Simulation summary

With HISS+SOC, we obtain for the (100) facet of CdHg2SeTe2 (Cmc2_1) (13.5 Å thick film) an ionization energy of 5.69 eV.
With PBEsol, we obtain for a film, in (100) orientation, of Br4CaK2 (thickness t ≈ 12 Å (ordered-cell indices)) an ionization energy of 6.11 eV.